DFT results

Calculations on AlNNb (P4/nmm, #129) with HSE (remark: without LO-TO splitting) yield a highest-frequency Γ mode without LO–TO splitting of 540 cm⁻¹.
With GGA-PBEsol, we obtain for FeMo4W5 (P4/mmm, #123) (in the Nb5Mo4Fe lattice) a mean distance to the closest neighbouring atom of 2.733 Å and a mean first-shell distance at the W site of 2.833 Å.
With r²SCAN, we obtain for Ta2TiVC3 (Cm) an average volume per atom of 11.7 Å3/atom.
Calculations on C2Cl6Zn (P2_1/c, #14) (at 2 GPa) with r2SCAN+D3(BJ) yield an electron band mass of 1.15 m₀.
Calculations on Hg2Pb3Se2Te3 (Immm, #71) with GGA-PBEsol yield an E_form of -0.24 eV/atom.
Calculations on Cu2IrNi (I4/mmm, #139) ((100) biaxial strain, ε∥ = -2.4%, ε⊥ = 0) with PET-OMat-S (machine-learned potential) yield a strain energy of 19.10 meV/atom and a direction-averaged in-plane stress σip (positive for tension) of -11.16 GPa.
With HSE12+SOC, we obtain for Sn3Si (I-42d) a calculated band gap of 0.00 eV.
With HSE, we obtain for HfO6Ta3 (R-3, #148) a calculated band gap of 2.08 eV.
Calculations on SrV2MoO8 (C2/m) (-0.75% biaxial strain in the (010) plane) with r²SCAN yield a highest spin moment of any atom of 1.381 μ_B, a strain energy of 0.728 meV/atom and a direction-averaged in-plane stress σip (positive for tension) of -0.846 GPa.
Calculations on WPt4 (I4/m) (+1.2% biaxial strain in the (110) plane) with PET-OMAD-S (machine-learned potential) yield an average volume per atom of 15.1 Å3/atom.
Calculations on TiRhCuSn (F-43m) with HSE (remark: without LO-TO splitting) yield a highest-frequency Γ mode without LO–TO splitting of 218 cm⁻¹.
With r2SCAN+D4, we obtain for C10H2I2O2S2 (P2_1/c, #14) (at 6 GPa) a reciprocal of the direction-averaged inverse hole effective mass of 2.282 m₀.